Calculated properties

At the vdW-DF-C09 level, TaPtS4 in P2/m (remark: doubtful: it includes the strain energy of another functional's geometry) shows a formation energy per atom of -0.8 eV per atom.

According to r²SCAN, Mn5Al3 in I4/mcm has a formation energy per atom of -0.1 eV per atom.

According to SevenNet-l3i5 (machine-learned potential), Zr2Ta2CN3 in Imm2 has a formation energy per atom of -0.9 eV per atom.

At the r2SCAN+SOC level, trigonal TaNb₆VC₄ in P3m1 (remark: doubtful: it includes the strain energy of another functional's geometry) shows a formation energy per atom of -0.6 eV per atom.